First-principles data

Task: estimate the r2SCAN+rVV10//rev-vdW-DF2 result for the reaction AlH(CH3)2I* → AlH(CH3)2* + I* on Al/Cu-terminated η2-CuAl(001) (axes b < c < a) (remark: this method puts whole depositions too far uphill).
Answer: energy change of the surface reaction, each species adsorbed on its own -0.34 eV

Q: What does r2SCAN+rVV10//rev-vdW-DF2 give for HCOOH* → CHOH* + O* on Ru(0001) precovered with 5.9 CH3/nm² (supercell area of 1.02 nm²) (remark: not checked against measurements; an adsorbed state may be short-lived)?
A: The energy change of the surface reaction, each species adsorbed on its own is -0.28 eV.

Task: estimate the r2SCAN on r2SCAN+rVV10 geometries result for the reaction Y-O + NH3 → Y-NH2 + H-O of one molecule with one Y-O bond in Y2O3 in non-crystalline form (lowest of all such bonds tested) (remark: the same calculation in r2SCAN+rVV10 missed its lab check on reaction energies; a learned potential made the glass; the search is unsure in glasses with a metal; includes a lasting rearrangement of the glass).
Answer: ΔrE relative to the infinitely separated molecule and glass, negative if exoergic -0.32 eV

Q: What does RPBE//rev-vdW-DF2 give for the reaction Ru(dmbd)(CO)* → Ru(CO)* + dmbd* on Al/Ru-terminated RuAl(110) (dmbd: 2,3-dimethylbutadiene) (remark: this method puts whole depositions too far uphill)?
A: The energy change of the surface reaction, each species adsorbed on its own is 0.76 eV.

Q: What does rev-vdW-DF2//r2SCAN+rVV10 give for the reaction O-H* + AsCl3 → O-AsCl2* + HCl (first ligand exchange) on hydroxylated m-HfO2(-111) (2.3 terminal OH nm⁻², 2.3 bridging OH nm⁻²) (cell area 1.31 nm²) (remark: not checked against measurements; the reference surface relaxed to a lower form; the surface rearranged as it relaxed)?
A: The final-state energy with the by-product desorbed, referenced to the isolated reactants is -0.53 eV, the reaction energy from separated reactants to separated products at the most favorable site found is -0.67 eV, the reaction energy ΔE from non-interacting reactants to adsorbed products, desorption not included is -0.90 eV and the ΔE for desorption of the volatile product is 0.36 eV.

Task: estimate the RPBE//rev-vdW-DF2 result for the reaction Me-amd* → CH3CNCH3* + CH3N* on Al/Cu-terminated θ-CuAl2(101) (Me-amd: N,N'-dimethylacetamidinate) (remark: not checked against measurements).
Answer: energy change of the surface reaction, each species adsorbed on its own -0.02 eV

Q: What does ωB97M-V//r2SCAN+rVV10 give for the reaction WF5* → WF4* + F* (further dissociation; following WF6 → WF5* + F*; the grafted W is bonded to one O of the surface) on bare wurtzite ZnO(10-10) (1.34 nm² cell) (remark: not checked against measurements; the initial surface has a lower form)?
A: The net energy change on reaction, ΔE is 0.01 eV and the reaction energy to the product at the most stable site found is -1.43 eV.

Q: What does r2SCAN on r2SCAN+rVV10 geometries give for the reaction Mg-O + NH3 → Mg-NH2 + H-O of one molecule with one Mg-O bond in amorphous CaMgSi2O6 (at one 2.19 Å bond picked as typical, with the attacked Mg bonded to 6 O, and the leaving O to 1 Si, 2 Mg and 1 Ca at angles of 93°, 113° and 138° to the bond) (remark: the same calculation in r2SCAN+rVV10 missed its lab check on reaction energies; a learned potential made the glass; other bonds change too; the search is unsure in glasses with a metal)?
A: The ΔrE relative to the infinitely separated molecule and glass, negative if exoergic is 1.78 eV.

Task: estimate the RPBE//rev-vdW-DF2 result for the reaction SiF3CH3* → CH3* + SiF3* on Si-terminated Mo5Si3(110) (remark: not checked against measurements).
Answer: energy change of the surface reaction, each species adsorbed on its own 0.15 eV

Q: What does rev-vdW-DF2 give for the reaction H2O* + O* → 2 OH* on Al-terminated D023-ZrAl3(110) (remark: not checked against measurements)?
A: The energy change of the surface reaction, each species adsorbed on its own is -0.90 eV.

Q: What does r2SCAN on r2SCAN+rVV10 geometries give for the reaction Si-CH3 + CH3OH → Si-OCH3 + CH4 of one molecule with one Si-CH3 bond in amorphous SiC:H with a hydrogen content of 42 at.% (simulation cell Si40C44H60) (one site picked for a low TS, d(Si–C) = 1.85 Å, CN(attacked Si) = 4 C, CN(leaving C) = 3 H + 1 Si, angles to the bond at C = 105°, 111°, 116°) (remark: the same calculation in r2SCAN+rVV10 missed its lab check on reaction energies; the glass is a bond-switching model)?
A: The ΔE_rxn (vs. free molecule + empty glass, by-product removed to the gas phase, negative = favourable) is -1.19 eV.

Task: estimate the rev-vdW-DF2 result for the reaction NiCp2* → Ni(cyclo[CCHCHCHCH])(Cp)* + H* on Al-terminated Ni2Al3(10-11) (remark: this method puts whole depositions too far uphill).
Answer: energy change of the surface reaction, each species adsorbed on its own -2.39 eV

Task: estimate the rev-vdW-DF2 result for the reaction Si2Cl6* → 2 SiCl3* on Mo/Si-terminated tetragonal MoSi2(110) (remark: not checked against measurements).
Answer: energy change of the surface reaction, each species adsorbed on its own -1.13 eV

Task: estimate the RPBE//rev-vdW-DF2 result for the reaction Si3H8* → SiH3SiH2SiH2* + H* on Si-terminated PtSi(011) (axes b < a < c) precovered with 15.8 Si per nm² (supercell area of 1.58 nm²) (remark: not checked against measurements; the surface itself rearranges; the layer rearranges into a lower form than its reference; an adsorbed state may be short-lived; the search may have missed a lower arrangement of the layer).
Answer: energy change of the surface reaction, each species adsorbed on its own -1.19 eV

Task: estimate the optB88-vdW//rev-vdW-DF2 result for the elementary step IrO(cod)(ads) → Ir(cod)(ads) + O(ads) on Ir(100) (cod: 1,5-cyclooctadiene) (remark: this method puts whole depositions too far uphill).
Answer: energy change of the surface reaction, each species adsorbed on its own -0.46 eV

Q: What does r2SCAN+rVV10//rev-vdW-DF2 give for the elementary step CHCCHCHCHCC* + * → CCCHCHCHCC* + H* on Rh(100) (remark: not checked against measurements)?
A: The energy change of the surface reaction, each species adsorbed on its own is 0.18 eV.